Calculated properties

Nb2FeNiSn2 intermetallic [I-42d]
functional: DFT (PBEsol)
wavenumber of the lowest-lying optical phonon at the Brillouin zone centre (negative if imaginary): 96.00 cm^-1

indium gallium aluminum arsenide InGa2Al3As6 [P3m1], under biaxial strain of +3% in the (0001) plane
functional: PET-OMAD-S+D3(BJ) (machine-learned potential)
wavenumber of the lowest-lying optical phonon at the Brillouin zone centre (negative if imaginary): 32.12 cm^-1